Calculations on Cs3NiSiO5 (space group Cc) with r2SCAN+U yield a density of 4.33 g/cm3 and a signed distance to the hull of all other phases (positive above) of 57 meV atom⁻¹.
Experiment gives MgSiN2 (Pna21) a density of 3140 kg/m³ (ceramic, 300 K). With r²SCAN, we obtain for orthorhombic MgSiN2 a density of 3.15 g/cm3, a signed distance to the hull of all other phases (positive above) of -215 meV atom⁻¹ and a cohesion energy of 5.36 eV/atom.
Calculations on Mn3Na2C9Cl8 (space group P-3m1) with r2SCAN+rVV10 yield a density of 2.60 g/cm3, a signed distance to the hull of all other phases (positive above) of 32 meV atom⁻¹ and a cohesion energy of 5.25 eV/atom.
With PBE, we obtain for hcp FeH a density of 7.21 g/cm3, a signed distance to the hull of all other phases (positive above) of 10 meV atom⁻¹, a cohesion energy of 3.58 eV/atom and a N(EF) of 0.49 per eV per atom.